{"formula": "In4B2As5P", "sg": "P1", "xc": "PBE+D4", "remark": "doubtful: it includes the strain energy of another functional's geometry", "energy of mixing from In2BAs3 and In2BP3 in the Imm2 structure [meV/atom]": -5.951}
{"formula": "Ga4AlP5", "sg": "Imm2", "xc": "PBEsol", "formation energy [eV/atom]": -0.44}
{"formula": "ordered Si3.5Ge1.5C2", "sg": "R3m", "case": "P_C (site 4 of 4), x_P = 8.33%", "xc": "PBE+D3(BJ)", "density of states within about 0.4 eV of the Fermi level [states/eV per atom]": 0.225}
{"formula": "BiSbTe3", "sg": "P21/m", "case": "sheet, 1 layer", "xc": "PBEsol+D3", "hole mass (harmonic mean over directions) [m_e]": 0.672}
{"formula": "BaPtSi3", "sg": "I4mm", "case": "(100) surface plane, 6.6 Å thick", "xc": "PBE", "work function [eV]": 3.62}
{"formula": "2H-WSSe", "sg": "P63mc", "case": "two-dimensional structure, 3L", "xc": "r2SCAN+D3(BJ)", "electron effective mass [m_e]": 0.33}
{"formula": "Si3CGe2", "sg": "P3m1", "xc": "revPBE", "density of states within about 0.4 eV of the Fermi level [states/eV per atom]": 0.134}
{"formula": "ordered Ga0.6Al0.4As", "sg": "R3m", "case": "neutral Va_Ga (site 2 of 3), 40-site supercell, all Δμ = 0 relative to the elemental phases", "xc": "SevenNet-l3i5 (machine-learned potential)", "formation energy [eV]": 2.07}